Calculated properties

Crystal; System; Method; Remark; Result
CHNH adsorbed on Al-terminated γ-TiAl(110); -; r2SCAN+rVV10//rev-vdW-DF2; "the same calculation in rev-vdW-DF2 missed its lab check; the slab's lower magnetic state isn't used"; formation energy (against CH4(g), NH3(g) and H2(g)) 1.14 eV
CNH2 on the Si/Ti-terminated C54 TiSi2(131) surface (a < b < c setting); -; optB88-vdW//rev-vdW-DF2; the same calculation in rev-vdW-DF2 missed its lab check; formation energy (against CH4(g), NH3(g) and H2(g)) 0.79 eV
CHCHCHCHCH(ads) on Mo(110); -; optB88-vdW//rev-vdW-DF2; the same calculation in rev-vdW-DF2 missed its lab check; formation energy (against CH4(g) and H2(g)) 3.10 eV
Hf(N(CH3)2)3(NH2) adsorbed on Hf/N-terminated HfN(100); -; rev-vdW-DF2; this method missed its lab check; formation energy (against Hf(s), CH4(g), NH3(g) and H2(g)) -0.21 eV
H interstitial near the Al2O3/GaN(0001) interface; 3.5 Å into the GaN from interface 2, the N face, (000-1), of GaN against Al2O3, bonded to 1 N at charge +1, bonded to 3 Ga at charge -1, Fermi level at the VBM of GaN, against H2 molecules; HISS; "one site in one model; the H stays a proton, with its electrons on the stack's own atoms; not checked against measurements"; formation energy (charge 0) 2.90 eV
CH2CHCHCHCHCHCC(ads) on Cu(111); -; RPBE//rev-vdW-DF2; the same calculation in rev-vdW-DF2 missed its lab check; formation energy (against CH4(g) and H2(g)) 12.86 eV
F on O's site in amorphous In-Ga oxide (In:Ga = 2:1); at an O site originally bonded to Ga at 1.85 Å, In at 2.17 Å, In at 2.18 Å, Ga at 2.23 Å, Fermi level at the conduction band minimum, against ½F2 and ½O2; hybrid DFT (HSE06); "a learned potential made the glass; not checked against measurements; one site in one model"; "formation energy (charge +1) -0.75 eV; formation energy (charge -1) 1.01 eV"
hydrogen interstitial (H_i) in a-In-Ga-Zn-O with In:Ga:Zn = 2:1:2; averaged over 6 sites with the hydroxyl O coordinated by 2 In and 1 Zn, E_F at the CBM, referenced to ½H2; hybrid DFT (HSE06); "a learned potential made the glass; not checked against measurements"; formation energy (charge +1) -1.05 eV
CH3CCHCH/PtSi(011), Si-terminated, axes b < a < c; -; r2SCAN+rVV10//rev-vdW-DF2; the same calculation in rev-vdW-DF2 missed its lab check; formation energy (against CH4(g) and H2(g)) 3.58 eV
oxygen vacancy near the a-Al2O3/a-InGaZn4O7 interface; distance to interface 2 = 2.1 Å, in a-Al2O3, Al coordination number 3, E_F − E_VBM(a-InGaZn4O7) = 0, μ from the O2 molecule; DFT (r2SCAN); "one site in one model; not converged with the cell's size; not checked against measurements"; "formation energy (charge +1) 4.75 eV; formation energy (charge 0) 6.08 eV"
an interstitial N2 molecule in amorphous In-Zn oxide (In:Zn = 1:3); at a site beside a void where it rests at charge 0 as an N2 molecule, with N bonded to Zn at 2.27 Å, and N bonded to no metal, Fermi level at the conduction band minimum, against N2 gas; DD-PBE0; "a learned potential made the glass; not checked against measurements; without dispersion; one site in one model"; formation energy (charge 0) 1.65 eV
Ta(CH3O)2 on Si-terminated TaSi2(10-12); -; rev-vdW-DF2; this method missed its lab check; formation energy (against Ta(s), CH4(g), H2O(g) and H2(g)) -0.39 eV
F_O in amorphous In-Zn oxide (In:Zn = 5:1); averaged across sites, E_F at the CBM, relative to half the F2 and half the O2 energies; hybrid DFT (HSE06); "a learned potential made the glass; not checked against measurements; some sites trap no further electrons"; formation energy (charge +1) -1.68 eV
CHCCHC(ads) on O-precovered Ru(0001) with an O areal density of 3.9 × 10^14 cm⁻²; A = 1.02 nm²; optB88-vdW//rev-vdW-DF2; the same calculation in rev-vdW-DF2 missed its lab check on clean surfaces; "formation energy (against CH4(g) and H2(g)) 4.68 eV; change in adsorption energy from the clean surface (positive if weaker) 0.81 eV"
Al(CH3CH(CH2)CH3)Cp adsorbed on Al/Ir-terminated IrAl(110); -; rev-vdW-DF2; this method missed its lab check; formation energy (against Al(s), CH4(g) and H2(g)) 5.12 eV
interstitial H near the a-SiO2/a-InGaZnO4 interface; 1.9 Å into the amorphous InGaZnO4 from interface 2, bonded to 1 O at charge +1, bonded to 1 O at charge -1, Fermi level at the VBM of amorphous InGaZnO4, against H2 molecules; hybrid DFT (HSE06); "one site in one model; not checked against measurements"; formation energy (charge +1) -3.04 eV
a-InGaZnO (In:Ga:Zn = 1:2:1) with one O atom replaced by F; E_F = E_C, μ = ½E(F2) and ½E(O2), site with original d(O–Ga) = 1.83 Å, d(O–In) = 2.06 Å, d(O–Zn) = 2.19 Å; DD-PBE0; "a learned potential made the glass; not checked against measurements; one site in one model; may include the glass's own relaxation; includes a lasting rearrangement of the glass"; formation energy (charge -1) -0.30 eV
CH2C(CH)CH2 adsorbate on the mixed molybdenum/nitrogen termination of beta-Mo2N(001); -; rev-vdW-DF2; "this method missed its lab check; the program warned about an electronic state"; formation energy (against CH4(g) and H2(g)) 2.30 eV
Co(CH3N(CH3)CH2CHN(CH3)CH3) on the Si-terminated CoSi2(111) surface; -; rev-vdW-DF2; this method missed its lab check; formation energy (against Co(s), CH4(g), NH3(g) and H2(g)) 3.98 eV
EtCp adsorbed on Si-terminated IrSi(011) (axes b < a < c); -; optB88-vdW//rev-vdW-DF2; the same calculation in rev-vdW-DF2 missed its lab check; formation energy (against CH4(g) and H2(g)) 5.81 eV
interstitial F in amorphous InGaZnO4 (cooled at 3 K/ps); at a site where it rests at charge -1 as a fluoride ion, with F bonded to Zn at 1.89 Å, Ga at 2.09 Å, Fermi level at the conduction band minimum, against ½F2; HISS; "a learned potential made the glass; not checked against measurements; one site in one model; includes a lasting rearrangement of the glass"; formation energy (charge -1) -3.40 eV
SiFI2 adsorbed on Si-terminated MnP-type RhSi(011) (axes b < a < c); -; optB88-vdW//rev-vdW-DF2; "the same calculation in rev-vdW-DF2 missed its lab check; some starts fell apart, so it may be short-lived"; formation energy (against HF(g), SiH4(g), HI(g) and H2(g)) -4.31 eV
CH3CNH adsorbed on Rh(111); -; rev-vdW-DF2; this method missed its lab check; formation energy (against CH4(g), NH3(g) and H2(g)) 1.25 eV
a-InGaZnO (In:Ga:Zn = 3:1:1) with one O atom replaced by N; on a threefold O site with In neighbors at 2.03, 2.06 and 2.09 Å in the pristine host, Fermi energy at the conduction band edge, with respect to ½N2 and ½O2; HISS; "a learned potential made the glass; not checked against measurements, and a related check on crystals missed; a single hole may be bound too weakly; one site in one model"; formation energy (charge 0) 4.85 eV
O vacancy near the interface of SiO2 on Si0.5Ge0.5(001) strained to Si; in a-SiO2, 4.5 Å from interface 2, site bonded to 2 Si, E_F at the Si0.5Ge0.5 VBM, referenced to molecular O2; HISS; "one site in one model; not checked against measurements"; "formation energy (charge +1) 8.44 eV; formation energy (charge 0) 6.25 eV"
CH3CH2CH adsorbed on N/Ti-terminated TiN(100); -; r2SCAN+rVV10//rev-vdW-DF2; the same calculation in rev-vdW-DF2 missed its lab check; formation energy (against CH4(g) and H2(g)) 3.10 eV
N_O in amorphous In-Ga oxide (In:Ga = 1:2); on a threefold O site with Ga neighbors at 1.88, 1.91 and 1.95 Å in the pristine host, Fermi energy at the conduction band edge, with respect to ½N2 and ½O2; DFT (r2SCAN); "a learned potential made the glass; not checked against measurements, and a related check on crystals missed; a single hole may be bound too weakly; one site in one model"; formation energy (charge 0) 4.29 eV
cyclo-CH(SiCl2)CHCHCHCH adsorption structure on CoSi(100) with Co/Si surface termination; -; r2SCAN+rVV10//rev-vdW-DF2; "the same calculation in rev-vdW-DF2 missed its lab check; the slab's lower magnetic state isn't used"; formation energy (against HCl(g), SiH4(g), CH4(g) and H2(g)) 2.39 eV
cyclo[CCH2CH2CHCHCH2CH2CH] adsorbed on Ir(111) precovered with 3.9 C per nm²; A = 1.03 nm²; rev-vdW-DF2; "this method missed its lab check on clean surfaces; the layer rearranges into a higher form than its reference, and a lower one may exist; the search may have missed a lower arrangement of the layer"; "formation energy (against CH4(g) and H2(g)) 6.91 eV; change in adsorption energy from the clean surface (positive if weaker) 0.72 eV"
N_O in amorphous In-Zn oxide (In:Zn = 1:5); averaged over 3 sites with the defect anion coordinated by 1 In and 3 Zn, E_F at the CBM, referenced to ½N2 and ½O2; hybrid DFT (HSE06); "a learned potential made the glass; not checked against measurements, and a related check on crystals missed"; formation energy (charge -1) 3.95 eV
cyclo[CCCHCHCHCH] adsorbed on the mixed Ru/Si-terminated (110) surface of CsCl-type RuSi; -; rev-vdW-DF2; this method missed its lab check; formation energy (against CH4(g) and H2(g)) 6.98 eV
Al/Co-terminated CoAl(110) with adsorbed PH; -; r2SCAN+rVV10//rev-vdW-DF2; "the same calculation in rev-vdW-DF2 missed its lab check; the slab's lower magnetic state isn't used"; formation energy (against PH3(g) and H2(g)) -1.87 eV